We ran r2SCAN, quasi-harmonic to first order on half-Heusler MgNiSb (space group F-43m) and found that its mean linear thermal expansion coefficient at 300 K from r2SCAN is 13.6 ppm/°C, its mean linear CTE (300–1000 K, r2SCAN) is 14.4 ppm/°C, its thermodynamic Gruneisen parameter γth at T = 300 K from the r2SCAN meta-GGA is 1.72 and its isochoric temperature derivative of pressure at 300 K from r2SCAN is 3.67 MPa/K.